r2SCAN shifted to the HSE06 gap predicts that Rb2Cd2Be3F12 [P213] has a direct absorption edge (α = 10 μm⁻¹) of 8.56 eV, an optical absorption coefficient for vertical transitions at a wavelength of 589 nm of 0.00 per μm and a theoretical maximum power conversion efficiency of a 0.5 μm thick solar cell from direct absorption of 0.0 %.
r2SCAN shifted to the HSE06 gap predicts that AmGdRa2O6 [Fm-3m, no. 225] has a direct absorption edge (α = 10 μm⁻¹) of 4.11 eV, an optical absorption coefficient for vertical transitions at a wavelength of 589 nm of 0.00 per μm and a theoretical maximum power conversion efficiency of a 0.5 μm thick solar cell from direct absorption of 1.2 %.